Computed values

Task: estimate the HSE06 hybrid DFT result for AlTaS$_{4}$ in No. 10.
Answer: calculated bandgap 0.57 eV

Q: What does HSE06 hybrid DFT give for BiIrMg2 in #123?
A: The calculated bandgap is 0.00 eV.

Q: What does r2SCAN+U give for NpMoO$_{4}$(OH)$_{2}$ in No. 2?
A: The calculated bandgap is 1.69 eV.

Task: estimate the HSE06 hybrid DFT result for Ba$_{2}$LaRu$_{3}$O$_{12}$ in No. 12.
Answer: calculated bandgap 0.00 eV

Task: estimate the HSE06 hybrid DFT result for Rb4Tb3NpS8 in R-3m (remark: 4f levels left out).
Answer: calculated bandgap 1.83 eV

Task: estimate the GW (G0W0@r2SCAN) result for Ag$_{2}$MgF$_{4}$ in No. 65.
Answer: calculated bandgap 4.12 eV

Q: What does r2SCAN meta-GGA give for Sc$_{3}$TiCo$_{8}$ in No. 160?
A: The calculated bandgap is 0.00 eV.

Task: estimate the HSE06 hybrid DFT result for Na$_{2}$Th(PO$_{4}$)$_{2}$ in No. 15.
Answer: calculated bandgap 6.90 eV